First-principles data

When monoclinic ordered Hf0.5Zr0.5S0.5Te0.5Se [Pm, No. 6] ((100) biaxial strain, ε = -2.25%) is calculated with r2SCAN+D3(BJ), the N(E) within ~0.2 eV of EF is 0.098 states/eV per atom, the E_strained − E_unstrained is 11.59 meV atom⁻¹ and the half-trace of the in-plane stress tensor (compression negative) is -3.060 GPa.

We ran r2SCAN+SOC on MgZnInAl2 [I4mm] and found that its N(E) within ~0.2 eV of EF is 0.234 states/eV per atom.

In experiments on unstrained AlFe3 (Fm-3m), the ordered moment is 1.46 μB (for Fe, Fe II site, average). When cubic AlFe3 [Fm-3m, No. 225] (biaxially strained by +2% in the (111) plane, cell otherwise fixed) is calculated with WC, the N(E) within ~0.2 eV of EF is 0.936 states/eV per atom, the ⟨vF⟩ is 2.529 10⁵ m/s, the spin polarization near the Fermi level is -51.52 % and the maximum local spin moment is 2.368 μB.

We ran r2SCAN on hexagonal SnAg3 [P63/mmc, No. 194] and found that its N(E) within ~0.2 eV of EF is 0.264 states/eV per atom.